Calculated properties

formula & case & method & remark & result \\
\hline
acetylacetone (enol) adsorbed on AlN(0001), with NH2 on three in four of the top Al atoms and NH3 on the rest & coverage 1.00 per nm², intact & HSE06-D3//r2SCAN+rVV10 & not checked against measurements; the slab has an unscreened polarization field & adsorption energy E$_{ads}$ (negative = exothermic) -0.58 eV \\
octafluorocyclobutane adsorbed on bare CoSi2(111), ending in a Si-Co-Si trilayer & coverage 0.91 per nm², intact & vdW-DF2 & not checked against measurements & adsorption energy E$_{ads}$ (negative = exothermic) -0.31 eV \\
atomic Cl adsorbed on Al-terminated θ-CuAl2(001) precovered with 4.1 CH3 per nm² & 1.46 nm² cell & rev-vdW-DF2 & this method missed its lab check on clean surfaces; the surface itself rearranges & E$_{ads}$ (negative if bound) -3.92 eV; shift in adsorption energy vs. the clean surface (positive if weaker) -0.02 eV \\
CHF$_{3}$ on hydroxylated α-cristobalite SiO$_{2}$(101) with 4.9 Q3 silanols per nm² & coverage 0.61 per nm², intact & RPBE-D3//r2SCAN+rVV10 & the same calculation in r2SCAN+rVV10 missed its lab check & adsorption energy E$_{ads}$ (negative = exothermic) -0.22 eV \\
clean alpha-phase Al$_{2}$O$_{3}$(0001) substrate after ZrCl$_{4}$ adsorption & coverage 0.73 per nm², intact & RPA+rSE@PBEsol//r2SCAN+rVV10 & not checked against measurements & adsorption energy E$_{ads}$ (negative = exothermic) -4.37 eV \\
EtOH adsorbed on hydroxylated wurtzite ZnO(10-10), with 3.0 terminal OH, 3.0 bridging OH and 3.0 H2O per nm² & coverage 0.75 per nm², intact & ωB97M-V//r2SCAN+rVV10 & not checked against measurements & adsorption energy E$_{ads}$ (negative = exothermic) -0.74 eV \\
aniline adsorbed on Si(100)-(2×1), with one H on each dimer atom & coverage 0.85 per nm², intact & RPA@PBEsol//r2SCAN+rVV10 & not checked against measurements & adsorption energy E$_{ads}$ (negative = exothermic) -0.30 eV \\
HBr/monoclinic ZrO$_{2}$(-111) adsorption system, bare surface & coverage 0.75 per nm², intact & ωB97M-V//r2SCAN+rVV10 & not checked against measurements; at best metastable, as a reacted form is lower in r2SCAN+rVV10 & adsorption energy E$_{ads}$ (negative = exothermic) -0.48 eV \\
Al(CH$_{3}$)$_{3}$/Al$_{3}$Ti(110) (Al-terminated) & - & r2SCAN+rVV10//rev-vdW-DF2 & the same calculation in rev-vdW-DF2 missed its lab check; some starts fell apart, so it may be short-lived & E$_{ads}$ (negative if bound) -1.12 eV; formation energy relative to Al(s), CH$_{4}$(g) and H$_{2}$(g) 1.05 eV \\
BH$_{2}$OCH(CH$_{2}$N(CH$_{3}$)$_{2}$)(CH$_{3}$)/Cu(111) & - & rev-vdW-DF2 & this method missed its lab check & E$_{ads}$ (negative if bound) -0.58 eV; E$_{form}$ relative to BH$_{3}$, H$_{2}$O, CH$_{4}$, NH$_{3}$ and H$_{2}$ gases 2.03 eV \\
GaCl$_{3}$ on hydroxylated β-Ga$_{2}$O$_{3}$(010) with 5.8 μ1-OH and 5.8 bridging OH per nm² & coverage 0.73 per nm², intact & RPBE-D3//r2SCAN+rVV10 & not checked against measurements; counts from the monomer, though the vapour can be largely dimers & adsorption energy E$_{ads}$ (negative = exothermic) -1.57 eV \\
trifluoroacetylacetone (enol) adsorbed on bare cubic TaN(100), distorted & coverage 0.65 per nm², intact & r2SCAN+rVV10 & this method missed its lab check; the thin slab distorts; the surface is metastable, as it has a lower form & adsorption energy E$_{ads}$ (negative = exothermic) -4.02 eV \\
BF$_{3}$ adsorbed on the bare (110) facet of W & coverage 0.88 per nm², intact & r2SCAN+rVV10 & this method missed its lab check & adsorption energy E$_{ads}$ (negative = exothermic) -0.92 eV \\
H2O2 adsorbed on a free monolayer of MoS2 & coverage 0.72 per nm², intact & HSE06-D3//r2SCAN+rVV10 & not checked against measurements & adsorption energy E$_{ads}$ (negative = exothermic) -0.23 eV \\
TaCl$_{5}$ on the clean bixbyite Y$_{2}$O$_{3}$(111) surface & coverage 0.52 per nm², intact & ωB97M-V//r2SCAN+rVV10 & not checked against measurements & adsorption energy E$_{ads}$ (negative = exothermic) -4.35 eV \\
MoO2(acac)2 adsorbed on Mo(110) precovered with 11.4 Si per nm² & 1.75 nm² cell, acac: acetylacetonate & r2SCAN+rVV10//rev-vdW-DF2 & the same calculation in rev-vdW-DF2 missed its lab check on clean surfaces & E$_{ads}$ (negative if bound) -3.90 eV \\